First-principles data

Crystal & Space group & System & Method & Remark & Result \\
\hline
trigonal S4 Te2 Zr3 & P3m1 & neutral vacancy on the sulfur sublattice (site 2 of 4), 36-atom host supercell & r2SCAN+D3(BJ) & - & DOS within ~0.4 eV of EF 0.305 states/eV per atom \\
monoclinic Ga6 P5 Sb1 & Cm & (010) face, 11.7 Å thick film & DFT-r2SCAN & - & γ_surf 0.94 J/m^2 \\
monoclinic S7 Se1 V1 W3 & Pm & neutral vacancy on the sulfur sublattice (site 4 of 7), 24-atom supercell, elemental reference states & rVV10 & - & defect formation energy 3.21 eV \\
Sc2Zr2O7 & C2/m & (110) surface, 10.6 Å film & DFT-r2SCAN & doubtful: the reference from which the result counts may be unsound & γ_surf 0.89 J/m^2 \\
In4GaAs5 & Cm & neutral In vacancy (site 4 of 4), 30-atom cell, from the pure elements & DFT-r2SCAN & doubtful & defect formation energy 3.73 eV \\
monoclinic Ga2 Ir3 La3 & P2_1/m & neutral vacancy on the iridium sublattice (8-fold site), 32-atom supercell, elemental reference states & DFT-HSE06 & doubtful: it includes the strain energy of another functional's geometry & defect formation energy 1.33 eV \\
BaCo2F6 & P-31m & - & PET-OMat-S (machine-learned potential) & - & C44 29.60 GPa; νH 0.352; vL (polycrystal) 4.551 km/s; polycrystalline shear wave velocity 2.177 km/s; Debye temperature from elastic wave velocities 288.1 K \\
cubic Ru1 Sn1 & Pm-3m & (110) face, 4.5 Å thick film & DFT-r2SCAN & - & WF 4.62 eV \\